## CsAu5 (No. 191)
r²SCAN results
elastic shear modulus: 21 GPa
tensile modulus: 58 GPa

## Rb2O2 (No. 71)
r²SCAN results
E_f: -1.12 eV per atom
lab value: formation enthalpy -472 kJ/mol, or -1.223 eV/atom (298 K)